DFT-PBEsol predicts that Rb$_{3}$MoO$_{3}$F$_{3}$ in R3, rhombohedral has a static dielectric constant of 7.6.
DFT-PBEsol predicts that RbIrSe$_{2}$ in R3m, rhombohedral (remark: doubtful) has a static dielectric constant of 12.2.
DFT-PBEsol gives Y$_{2}$TeSeF$_{2}$ in C2/m, monoclinic (remark: doubtful) a static dielectric constant of 20.5.
DFT (r2SCAN) gives AgLiSn$_{2}$Br$_{6}$ in R3, rhombohedral a static dielectric constant of 13.2.
DFT-PBEsol predicts that SrCaNI in P-6m2, hexagonal has a static dielectric constant of 15.2.
DFT-PBEsol gives Ga2CS in I-42d a static dielectric constant of 12.9.
DFT-PBEsol predicts that ordered CsBr$_{0.75}$I$_{0.25}$ in Cmmm, orthorhombic (with the lattice vectors of Fr$_{4}$Br$_{3}$I) has a static dielectric constant of 7.0.
DFT-PBEsol predicts that YTeF in P63mc has a static dielectric constant of 15.4.
SOGGA predicts that ordered Mg$_{0.5}$Cd$_{0.5}$O in R3m, rhombohedral (remark: doubtful) has a static dielectric constant of 8.9.
DFT (r2SCAN) gives Na$_{2}$SrPbCl$_{6}$ in R3, rhombohedral (shear strain of +2.25% between the [11-20] and [1-100] directions) a static dielectric constant of 7.9.
DFT-PBEsol gives BeCN$_{2}$ in I-4m2, tetragonal a static dielectric constant of 6.5.
DFT-PBEsol predicts that Al$_{3}$AsSb$_{2}$ in I-4m2, tetragonal (remark: doubtful) has a static dielectric constant of 13.2.
Measurements on unstrained SrO (Fm-3m) find a static permittivity of 13.3 (273 K, at 2 MHz). DFT (r2SCAN) predicts that rock salt SrO ((001)-plane biaxial strain: -1.6%) has a static dielectric constant of 16.6.
DFT (r2SCAN) predicts that RbK2LaBr6 in R3, No. 146 ((0001)-plane biaxial strain: -0.5%) has a static dielectric constant of 5.2.
DFT-PBEsol predicts that Ca2MgAsSb in Cmc21 (at 4 GPa) (remark: doubtful) has a static dielectric constant of 16.4.
DFT-PBEsol predicts that KClF in I4/mmm, tetragonal has a static dielectric constant of 8.1.